Calculated properties

An O atom (bonded to 1 Ga and 2 Zn at 1.80 to 1.92 Å) in a-InGaZnO4 obtained at a quenching rate of 3 K ps⁻¹ (quenched, defect-free, sample ID 2) was studied in r²SCAN (remark: such values missed their lab check; a learned potential made the glass), where its C_Q (e²qQ/h) of ¹⁷O equals 3.90 MHz and its quadrupolar asymmetry equals 0.28.

Within r²SCAN, an O atom (bonded to 2 Ga and 1 Zn; 2.09 Å from the defect) at interstitial H (charge -1; as a hydroxyl; nearest metals Ga at 2.4 Å, Zn at 2.5 Å, Zn at 2.6 Å, Zn at 2.7 Å and Ga at 2.9 Å) in amorphous In-Ga-Zn oxide (In:Ga:Zn = 1:3:6) (remark: such values missed their lab check; a learned potential made the glass; metals trap two of the electrons, and in HSE06 such forms are almost never as stable as charge +1; includes a lasting rearrangement of the glass) is found to have a C_Q (e²qQ/h) of ¹⁷O of 3.68 MHz and a quadrupolar asymmetry of 0.45.

An O atom (bonded to 2 In and 2 Zn at 1.98 to 2.16 Å) in amorphous phase of In-Ga-Zn-O with 3:1:2 cation stoichiometry (quenched, defect-free, sample ID 6) was studied in r2SCAN with semicore states (remark: such values missed their lab check; a learned potential made the glass), where its C_Q (e²qQ/h) of ¹⁷O equals 2.75 MHz.

An O atom (bonded to 2 In and 1 Ga; to 1 In and 2 Ga without the defect; 1.60 Å from the defect) at an O vacancy (charge +2; the missing O was bonded to 3 In and 1 Ga; nearest metals In at 2.0 Å, In at 2.4 Å, In at 2.7 Å, Ga at 2.9 Å and In at 3.2 Å) in amorphous In-Ga-Zn oxide (In:Ga:Zn = 4:2:3) was studied in LAK on r2SCAN geometries (remark: such values missed their lab check; a learned potential made the glass), where its C_Q (e²qQ/h) of ¹⁷O equals 4.81 MHz.

Within r²SCAN, an O atom (bonded to 4 In; 2.58 Å from the defect) at interstitial H (charge -1; as a hydroxyl; nearest metals Zn at 2.5 Å, In at 2.6 Å, In at 2.6 Å, In at 3.0 Å and In at 3.3 Å) in amorphous In-Ga-Zn oxide (In:Ga:Zn = 10:1:1) (remark: such values missed their lab check; a learned potential made the glass; it may ionize in a larger cell; metals trap two of the electrons, and in HSE06 such forms are almost never as stable as charge +1) is found to have a C_Q (e²qQ/h) of ¹⁷O of 1.64 MHz and a quadrupolar asymmetry of 0.46.

An O atom (bonded to 3 In; 3.39 Å from the defect) at interstitial H (charge +1; as a hydroxyl; nearest metals Ga at 2.3 Å, In at 2.4 Å, Ga at 2.5 Å, Ga at 2.8 Å and In at 3.0 Å) in amorphous phase of In-Ga-Zn-O with 2:1:1 cation stoichiometry was studied in HSE06 on r2SCAN geometries (remark: such values missed their lab check; a learned potential made the glass), where its C_Q (e²qQ/h) of ¹⁷O equals 5.75 MHz.

An O atom (bonded to 3 In; 3.25 Å from the defect) at interstitial H (charge -1; as H on metal; nearest metals Zn at 1.7 Å, Zn at 1.7 Å, Ga at 2.8 Å, Zn at 3.0 Å and In at 3.1 Å) in amorphous phase of In-Ga-Zn-O with 5:1:6 cation stoichiometry was studied in HSE06 on r2SCAN geometries (remark: such values missed their lab check; a learned potential made the glass; usually not the lowest form at this charge), where its C_Q (e²qQ/h) of ¹⁷O equals 5.44 MHz.

An O atom (bonded to 3 Ga at 1.87 to 1.97 Å) in amorphous Ga2O3 (quenched, defect-free, sample ID 3) was studied in r2SCAN with semicore states (remark: such values missed their lab check; a learned potential made the glass), where its C_Q (e²qQ/h) of ¹⁷O equals 5.80 MHz.

An O atom (bonded to 1 In and 2 Ga at 1.83 to 2.09 Å) in non-crystalline In-Ga oxide of metal composition In:Ga = 1:2 (quenched, defect-free, sample ID 1) was studied in r2SCAN with semicore states (remark: such values missed their lab check; a learned potential made the glass), where its C_Q (e²qQ/h) of ¹⁷O equals 5.51 MHz.

Within LAK on r2SCAN geometries, an O atom (bonded to 2 Ga and 1 Zn; to 1 Ga and 2 Zn without the defect; 2.62 Å from the defect) at an O vacancy holding one H (charge -1; as H on metal; the missing O was bonded to 1 In, 1 Ga and 1 Zn; nearest metals Zn at 1.5 Å, Ga at 1.6 Å, In at 2.4 Å, Ga at 3.1 Å and Zn at 3.3 Å) in amorphous phase of In-Ga-Zn-O with 1:3:2 cation stoichiometry (remark: such values missed their lab check; a learned potential made the glass; the structure isn't a minimum in HSE06; metals trap two of the electrons, and in HSE06 such forms are almost never as stable as charge +1) is found to have a C_Q (e²qQ/h) of ¹⁷O of 5.38 MHz.